Calculations on Te-doped GaAlAs₂ (P-4m2, 1.56% of As sites substituted, 3.4×10²⁰ cm⁻³) (ordered-alloy model without spin-orbit coupling, periodic arrangement of neutral dopant atoms, undoped bulk r2SCAN cell dimensions) with LAK on r2SCAN geometries (remark: not checked against measurements; the sampled k-points may miss some valleys) yield a Fermi energy measured from the bottom of the conduction band in the dopant-free host with as many added electrons and a uniform neutralizing background of 0.313 eV. With rev-vdW-DF2, we obtain for MoI₄* + Si* → MoI₃* + SiI* over Mo(110) at an Si precoverage of 10.7 per nm² (lateral cell area: 1.12 nm²) (remark: a lower path, on which other bonds change too, may exist) a Mo-I separation at the saddle point for the dissociating bond of 3.00 angstrom, a dTS(I-Si), forming bond of 2.94 angstrom, a ν_imag of the transition state (magnitude, slab frozen) of 26 1/cm, a net QTAIM charge on the adsorbate in the transition state of -0.52 e and a zero-point energy correction to the forward activation energy of 0.00 eV. Calculations on perovskite LaLuO3 ((111) film at -2% biaxial strain, space group P21/c, pseudocubic axes a ≤ b ≤ c) with LDA (remark: the same calculation in r2SCAN+rVV10 missed its lab check; r2SCAN+rVV10 missed a lab check of how strain shifts anatase's soft mode) yield a soft-mode wavenumber along a of 93 1/cm, a wavenumber of the soft transverse optical phonon polarised along b of 139 1/cm, an ω_soft (E ∥ c) of 139 1/cm, a proportion of the ionic dielectric response along a arising from the soft phonon of 0.29, a ratio of the soft-mode dielectric strength to the ionic permittivity along b of 0.18 and a soft-mode share of the c-axis lattice permittivity of 0.18. With RPBE ΔSCF on r2SCAN+rVV10 geometries, we obtain for a surface Ti atom (bonded to 5 N, and to I of the adsorbate; 0.1 Å below the adsorbate-free surface's top heavy atom) beside intact adsorbed HI on bare TiN(100) (coverage 0.86 per nm²) (remark: its lab check passed, but had no case like this; at best metastable, as a reacted form is lower) a Ti 2p3/2 BE shift from the substrate signal of 0.04 eV. Calculations on NH₃ on the hfac-covered Ir(111) surface (1.9 hfac nm⁻²) (1.61 nm² cell, hfac: hexafluoroacetylacetonate) with optB88-vdW//rev-vdW-DF2 (remark: the same calculation in rev-vdW-DF2 missed its lab check on clean surfaces) yield an E_ads (negative if bound) of -1.52 eV. With r2SCAN, we obtain for a pair made of a Zr-for-Al substitution and a Cl-for-O substitution (Zr_Al–Cl_O) in alpha-Al₂O₃ in R-3c, #167 (ground-state structure at each charge state q) (remark: the pair may not be bound; not checked against measurements) a minimum principal component of the elastic dipole tensor, charge state +2, Fermi level at the valence band maximum (positive for expansion) of 25.5 eV, an elastic dipole tensor, middle principal component, q = +2, EF at VBM, positive if the defect expands the lattice of 33.6 eV and a P_max(q = +2, EF = E_VBM), largest eigenvalue of the elastic dipole tensor (positive = expansion) of 43.3 eV. With r2SCAN ΔSCF on r2SCAN+rVV10 geometries, we obtain for a C atom (bonded to H, O and 2 C) of intact adsorbed AlMe2(OiPr) on bare NiSi(010), in the setting Pnma, whose b is the shortest axis (coverage 0.44 per nm²) (remark: its lab check passed, but had no case like this; the thin slab distorts; the surface is metastable, as it has a lower form; at best metastable, as a reacted form is lower) a C 1s BE (vs. EF, one-point calibration to experiment) of 286.71 eV. With PBEsol on r2SCAN geometries, we obtain for Y_Ta in a-TaC (mean value over the sites sampled) (remark: not checked against measurements; a learned potential made the glass) a ΔE_sub, reference: bulk Y, bulk Ta of 0.06 eV. Calculations on a shorted capacitor of polar (Pca21) Hf0.5Zr0.5O2 (001) between Si-ended CoSi2(001) electrodes (8 cation planes thick, ordered alloy, fluorite-type CoSi2 strained to fit the film, abrupt single-domain model, polarization counted from cubic fluorite, with 1/2 O added and 1/2 H added for each outermost cation at its top interface) with RPBE on r2SCAN+rVV10 geometries (remark: not checked against measurements; the electrode is strained by up to 5.1%; an electrode reconstructed) yield an excess energy of the P↑ state over the P↓ state of 0.33 J m-2. With DD-RSH-CAM, we obtain for an O-for-Te substitution (O_Te) in Bi3 Sb1 Te6 in R-3m, #166 (chemically ordered alloy, 6c position with a first shell of 3 Bi at a mean radius of 3.07 Å) (remark: a lower state may be missing; this method missed its lab check) an only thermodynamically stable charge state of 0.00 e. With r2SCAN on r2SCAN+rVV10 geometries, we obtain for an N atom (in a molecule with no bond to the surface; bonded to 2 C and Zr; one of 4 alike) of intact adsorbed Zr(NMe2)4 on α-cristobalite SiO₂(101) surface with 4.9 single silanol groups per nm² (0.61 nm⁻² coverage) (remark: at best metastable, as a reacted form is lower) a ground-state partial charge on N from Bader analysis of -1.30 e, a final-state partial charge on N from Bader analysis, including the charge of the core hole of -1.20 e, a ΔN_Bader of the adsorbate (core-hole state minus ground state, overestimates charge transfer) of 0.06 and a highest minus lowest initial-state N 1s core-level shift (CLS) among like atoms of 0.26 eV. With r2SCAN on HSE06 geometries, we obtain for C on O's site next to W on Hf's site in monoclinic HfO2 in P21/c (charge -2, spin 1, on the O site with 4 Hf at a mean 2.20 Å, about C1 symmetry, nucleus: Hf with 7 O at 2.03 to 2.27 Å, 3.92 Å from the atom with the most spin) (remark: hardly checked against measurements for such a metal; the isotropic part lacks core polarization) an A_iso(¹⁷⁷Hf) of 6.75 MHz and an axial part (A∥ − A_iso)/2 of the ¹⁷⁷Hf hyperfine tensor of -0.19 MHz. Calculations on a Ga atom (bonded to 5 O; to 4 O without the defect; 3.20 Å from the defect) at an O vacancy (charge +2; the missing O was bonded to 1 In and 2 Ga; nearest metals Ga at 1.8 Å, In at 1.9 Å, Ga at 2.9 Å, Ga at 3.2 Å and In at 3.7 Å) in amorphous In-Ga mixed oxide with a molar In-to-Ga ratio of 1:1 with HSE06 on r2SCAN geometries (remark: such values missed their lab check; a learned potential made the glass) yield a ⁷¹Ga quadrupolar coupling constant C_Q of 15.1 MHz. Calculations on a pair made of P on a lattice site and In on a lattice site (P_Ge–In_Ge) in diamond-cubic Ge in Fd-3m, #227 (trigonal C_3v center with net charge 0, cell parameters taken from experiment) with PBEsol yield a ⟨d(P–Ge)⟩ (defect P, 3 neighbors, 64-site cell, 1 k-point) of 2.389 angstrom. Calculations on (100) cleavage of Ga1 Ni1 in Pm-3m, #221 (4.07 Å × 4.07 Å simulation cell, separated along a stepped cut) with r2SCAN (remark: not checked against measurements; r2SCAN probably overstates the clean faces' magnetism) yield a relaxed work of separation W_sep for the lowest-energy structure found with r2SCAN (both surfaces combined) of 3.56 J m-2. Calculations on interstitial In in amorphous La₂O₃ (q = +1 e, averaged over the simulation cells) with HSE06 on r2SCAN geometries (remark: not checked against measurements; a learned potential made the glass; a lower path may be missing; the glass settles at the lowest site, which raises the barrier) yield an Em for migration 10 Å away from the lowest-energy site of 3.27 eV. Calculations on interstitial O near the interface of amorphous SiO2 on amorphous InGaZnO4 (4.7 Å into the amorphous InGaZnO4 from interface 1, bonded to 1 In + 1 O + 1 Zn at charge +2, bonded to 1 Ga + 1 In + 1 Zn at charge -2) with TASK (remark: one site in one model; a metastable level in HSE06; the glass itself may hold the carrier; not converged with the cell's size; the same calculation in HSE06 missed its lab check) yield a (-1/-2) charge transition level above the a-InGaZnO₄ VBM of 0.52 eV. With r2SCAN, we obtain for an O atom (neighbours Ga at 1.86 Å (which has 5 O), Ga at 1.92 Å (3 O), In at 2.21 Å (6 O); 2.36 Å from the defect) at an O vacancy with one H 2.9 Å away (charge -1; as H on metal; the missing O was bonded to 1 In and 2 Ga; the metals nearest to the vacant site are Ga at 1.4 Å, Ga at 1.6 Å, In at 2.2 Å, Ga at 2.8 Å and Ga at 3.5 Å) in amorphous In-Ga-Zn oxide (In:Ga:Zn = 2:3:1) (remark: such values missed their lab check; a learned potential made the glass; metals trap two of the electrons, and in HSE06 such forms are almost never as stable as charge +1) a ¹⁷O quadrupolar coupling constant C_Q of 6.98 MHz and a quadrupolar asymmetry parameter ηQ of 0.32. Calculations on aniline adsorbed on hydroxylated tetragonal SrTiO3(001), SrO-ended, with 3.3 OH that bridge two Sr and 3.3 lattice OH per nm² (adsorbed as the whole molecule, 0.83 per square nanometre) with rev-vdW-DF2//r2SCAN+rVV10 (remark: not checked against measurements; the real surface's reconstruction is left out; the surface is metastable, as it has a lower form; a bond of the surface opens) yield an adsorption energy E_ads (negative = exothermic) of -0.91 eV. Calculations on c-CeO₂(111) (fluorite, Fm-3m, free-standing slab, 5 cation layers) (NH groups replacing surface oxygen one for one, 3 per 51 Å² on each face) with one-shot HSE06 on r2SCAN+rVV10 orbitals and geometries (remark: not checked against measurements; sensitive to the arrangement of H; one-shot gaps come out too wide in this compound; the k-mesh can miss a band edge) yield a mean of the top- and bottom-surface EAs of 1.85 eV and a calculated VBM–CBM gap (counting any surface states) of 3.8 eV. With r2SCAN ΔSCF on r2SCAN+rVV10 geometries, we obtain for a C atom (in C12H9Co2O6; bonded to 2 C and 2 Co) of reacted dicobalt hexacarbonyl tert-butylacetylene (split into C12H9Co2O6 (on N and Si) and H (on N)) on beta-Si₃N₄ (0001) (clean surface) (0.67 nm⁻² coverage) (remark: not checked against measurements; the surface is metastable, as it has a lower form; other products may be lower) a core-level C 1s binding-energy shift (relative to C bonded to 2 C and 2 Co in gaseous CCTBA) of -0.86 eV, an initial-state part of the C 1s shift (relative to C bonded to 2 C and 2 Co in gaseous CCTBA) of 0.32 eV and a final-state (screening) part of the C 1s shift (relative to C bonded to 2 C and 2 Co in gaseous CCTBA) of -1.18 eV. With HSE06 on r2SCAN geometries, we obtain for an O atom (bonded to 1 In, 1 Ga and 1 Zn; to 2 In, 1 Ga and 1 Zn without the defect; 2.78 Å from the defect) at interstitial H (charge -1; as H on metal; nearest metals Zn at 1.6 Å, Ga at 1.8 Å, Ga at 2.6 Å, Ga at 3.2 Å and In at 3.2 Å) in amorphous In-Ga-Zn-O (In:Ga:Zn = 1:2:1) (remark: such values missed their lab check; a learned potential made the glass; usually not the lowest form at this charge; includes a lasting rearrangement of the glass) a ¹⁷O quadrupolar coupling constant C_Q of 4.00 MHz. Calculations on B on Si's site next to P on Si's site in HfSiO4 in I41/amd (in its lowest form at each charge) with HSEsol (remark: not checked against measurements) yield an E(+1/0) - E_VBM of 0.86 eV, a shift per unit pressure of the (+1/0) defect level measured from the valence band edge, ET − EV of -7 meV/GPa and a rate of change with pressure of EC − ET for the (+1/0) level of 29 meV/GPa. Calculations on Ga on Al's site next to S on N's site in wurtzite AlN in P63mc (in its lowest form at each charge) with HSE06 (remark: not checked against measurements) yield an acceptor ionization energy (0/−1) of 5.27 eV, a shift per unit pressure of the (0/-1) defect level measured from the valence band edge, ET − EV of 22 meV/GPa and a rate of change with pressure of EC − ET for the (0/-1) level of 22 meV/GPa.